Simulation summary

orthorhombic Mg3PdPt in Cmcm by r²SCAN => unscreened Drude plasma energy 6.28 eV, unscreened plasma energy (minimum over polarisation directions) 5.22 eV, lowest plasmon energy 12.34 eV, localised surface plasmon Q factor (−ε_1/ε_2) for 633 nm light 1.3, opaque-surface solar absorptance α_sol 25 %, light transmittance τ_v of a 10 nm layer 41 %
tetragonal Sc2NpO6 in P42/mnm by r²SCAN+U => minimum Np–O interatomic distance 2.06 Å, minimum Sc–O interatomic distance 2.09 Å